formula; symmetry; system; functional; result; lab value
NiRu7; Im-3m, #229; -; PET-OMat-S (machine-learned potential); E_form 0.57 eV per atom; -
hcp Cu; -; P = 9 GPa; rSCAN; theoretical band gap 0.00 eV; Cu (phase not stated) at ambient pressure: band gap = 0 eV (a metal, no gap)